Calculated properties

HSE06 gives Ti₂CoIr₃ (R3̄m, No. 166) a density of states within about 0.2 eV of the Fermi energy of 0.959 states/eV per atom.
r2SCAN predicts that MnCo (Pm3̄m, No. 221) (+3.6% biaxial strain in the (110) plane) has a density of states within about 0.2 eV of the Fermi energy of 0.803 states/eV per atom, a mean carrier speed at the Fermi energy of 3.422 10⁵ m/s, a spin polarization P close to the Fermi level of 75.91 %, a highest spin moment of any atom of 3.163 μ_B, an E_strain of 33.29 meV per atom and an average in-plane stress (σxx + σyy)/2 (tensile > 0) of 11.85 GPa.
r2SCAN-L gives ScCu₂ (P6/mmm, No. 191) (on the lattice of ScZn2) a density of states within about 0.2 eV of the Fermi energy of 0.750 states/eV per atom and a mean carrier speed at the Fermi energy of 4.413 10⁵ m/s.
rev-vdW-DF2 gives SrPdAuAg (I4̄m2, No. 119) a density of states within about 0.2 eV of the Fermi energy of 0.269 states/eV per atom and a mean carrier speed at the Fermi energy of 8.316 10⁵ m/s.